Computed values

crystal & system & functional & remark & result \\
\hline
Si dangling bond with two Si and one O back bonds near the Si(001)/HfSiO4 interface & 0.6 Å into the Si from interface 2, the lower (001) face of Si against HfSiO4, total charge -1, reaction: Si-H + H in a bond of the channel → bare Si + H2 & DFT-HSE06 & one path at one site in one model; the bonds that change differ from those named; this method missed its lab check & energy of the initial state relative to the neutral dangling bond alone, H2 in the gas and an electron at the conduction edge of Si -0.63 eV; energy of the transition state relative to the neutral dangling bond alone, H2 in the gas and an electron at the conduction edge of Si 0.67 eV; energy of the final state relative to the neutral dangling bond alone, H2 in the gas and an electron at the conduction edge of Si 0.20 eV \\
Si2=N• dangling bond near the Si3N4/Si(001) interface & 0.0 Å into the Si from interface 2, total charge -1, reaction: N-H + H in a bond of the channel → bare N + H2 & DFT-r2SCAN & one path at one site in one model; the bonds that change differ from those named; not checked against measurements & energy of the initial state relative to the neutral dangling bond alone, H2 in the gas and an electron at the conduction edge of Si -0.99 eV; energy of the transition state relative to the neutral dangling bond alone, H2 in the gas and an electron at the conduction edge of Si 0.20 eV \\